First-principles data

Within HSE06 on r²SCAN geometries, an O atom (bonded to 1 In and 2 Ga; 3.09 Å from the defect) at interstitial H (charge -1; as a hydroxyl; nearest metals Ga at 2.4 Å, Ga at 2.5 Å, Zn at 2.5 Å, Ga at 2.6 Å and In at 2.7 Å) in amorphous InGaZnO₄ generated with a cooling rate of 3 K/ps (remark: such values missed their lab check; a learned potential made the glass; metals trap two of the electrons, and in HSE06 such forms are almost never as stable as charge +1; includes a lasting rearrangement of the glass) is found to have a quadrupole coupling C_Q of ¹⁷O of 5.27 MHz.

Within HSE06, F_i defect in amorphous In-Ga oxide, cation ratio In:Ga = 1:2 (fluoride site in the -1 state, F–cation distances 1.92 Å (Ga) and 2.14 Å (In), E_F at the CB edge, ref. ½F₂) (remark: a learned potential made the glass; not checked against measurements; one site in one model) is found to have a formation energy (charge -1) of -3.41 eV.

Within HSE06+D3(BJ)//r²SCAN+rVV10, a 2-atom W cluster on monolayer 1T-PtSe2 (unreacted with the surface) (remark: the same calculation in r2SCAN+rVV10 missed its lab check; rests on an intact structure that is metastable against reacting with the surface; the flat form isn't level) is found to have an energy of the heaped or upright form less the flat-lying form of 0.79 eV.

Within DD-r²SCAN, a hydrogen–carbon defect pair (Hᵢ–C(N)) in β-Si₃N₄ [#176] (lowest-energy structure taken separately for each charge) (remark: the pair may not be bound; its two charges lie on unlike sites or axes; not checked against measurements) is found to have a transition level above valence band (+2/0) of 0.50 eV, a pressure coefficient of the transition level's height above the valence band (+2/0) of 0 meV/GPa and a pressure coefficient of the transition level's depth below the conduction band (+2/0) of 14 meV/GPa.

Within r2SCAN, wurtzite Al₀.₆₇Sc₀.₃₃N in which Mg replaces 18.8% of the cations and 6.25% of the N sites are left vacant for charge compensation (relaxed lattice parameters and positions (zero stress), one Al₂₃Sc₁₆Mg₉N₄₅ SQS, no configurational averaging) is found to have a longitudinal sound speed along c at open circuit of 7.60 km/s.

gaseous In(allyl)Me2 (name: (allyl)dimethylindium) was studied in ωB97X-D3(BJ), where its shortest In-C distance (center to ligand) equals 2.146 Å, its longest In-C distance (center to ligand) equals 3.191 Å, its C-In-C angle equals 127 degrees, its smallest C-In-allyl angle equals 108 degrees and its largest C-In-allyl angle equals 114 degrees.

Within optB88-vdW//rev-vdW-DF2, the surface reaction MoCl₅(ads) + H(ads) → MoCl₄(ads) + HCl(ads) on Mo/N-terminated β-Mo₂N(001) (remark: this method puts whole depositions too far uphill) is found to have a reaction energy (each species adsorbed separately) of 0.89 eV.

Within transition-state theory on optB88-vdW//r²SCAN+rVV10 (no better than guessing on published processes), the initial uptake of (diisopropylamino)silane after the inhibitor aniline (100 Pa; a layer with a one-molecule gap in each cell wherever it stays) on bare Mo(110) versus amorphous SiO2 with 4.1 OH per nm² (precursor at 10 Pa) (remark: r2SCAN+rVV10 missed its lab check on sticking probabilities; first steps on ideal surfaces, not a film's selectivity; one patch of a glass that a learned potential made; the reference surface relaxed to a lower form; the slab has a lower form; this approach missed its lab check on selectivity; uptake on Mo(110) may be too high) is found to have a log10 of the uptake rate on Mo(110) over that on SiO2 (150 °C) of 0.0, a log10 of the uptake rate on Mo(110) over that on SiO2 (250 °C) of 0.0 and a log10 of the uptake rate on Mo(110) over that on SiO2 (350 °C) of 0.1.

Within r²SCAN+rVV10, the reaction SiMe3(NMe2) → SiMe3* + NMe2* (SiMe3(NMe2) = (dimethylamino)trimethylsilane) on pristine Pt(111) (supercell area of 1.07 nm²) (remark: its electronic state is in doubt) is found to have a Si-N distance at the transition state (a bond that the reaction breaks) of 2.23 Å and a lower bound on the transition state's imaginary frequency of 87 cm-1.

Within r²SCAN+rVV10, one H2O molecule in amorphous SiO2 of low density (at one cell's lowest site, centred 2.82 Å from the nearest atom of the undisturbed glass, closest contact H to O 2.32 Å, at rest) (remark: the glass is a bond-switching model) is found to have a Bader charge of the molecule of 0.00 e, a longest bond length in the molecule of 0.967 Å, a largest displacement of an atom of the glass of 0.08 Å and a strain energy of the glass of 0.05 eV.

HfBe2 [P6/mmm] was studied in LAK (remark: not checked against measurements; the lattice has imaginary phonons at 295 K in one or more functionals), where its Fermi surface area summed over both spins equals 34.4 Å⁻², its mean Fermi velocity equals 6.20 ×10⁵ m/s and its density of states at the Fermi level equals 0.458 states/(eV atom).

Within r2SCAN, a regular O atom near the interface of amorphous HfO2 on amorphous InGa3Zn2O8 (0.9 Å into the amorphous HfO2 from interface 2, total charge +1, reaction: O-H → H on another O, sought towards the channel's middle) (remark: one path at one site in one model; the reactants have a lower arrangement; not checked against measurements) is found to have a forward barrier of 0.49 eV and a reaction energy (final less initial state) of -0.18 eV.